Formula & System & Theory & Remark & Reaction barrier referenced to the separately adsorbed reactants [eV] \\
\hline
reaction Rh(Me-amd)* + H* → Rh* + HMe-amd* on Rh(111) & HMe-amd: N,N'-dimethylacetamidine, Me-amd: N,N'-dimethylacetamidinate & r²SCAN+rVV10//rev-vdW-DF2 & the same calculation in rev-vdW-DF2 missed its lab check; the saddle is only one stage's, and another may be higher; DFT didn't follow the whole path; the slab's lower magnetic state isn't used & 0.77 \\
cyclo[C(CHC)CH(O)CHCHCHCH](ads) + O(ads) → cyclo[C(CHC)CH(O)CHCCHCH](ads) + OH(ads) on Ru(10-11) & - & rev-vdW-DF2 & this method missed its lab check & 1.47 \\
cyclo[CCHCH(O)CHCHCH](ads) + O(ads) → cyclo[CCCH(O)CHCHCH](ads) + OH(ads) on Mo(110) & - & RPBE//rev-vdW-DF2 & - & 1.96 \\
the reaction CCHCH(O)CH2CC* + O* → CCCH2CH(O)CC* + OH* on W(110) & - & rev-vdW-DF2 & this method missed its lab check & 1.95 \\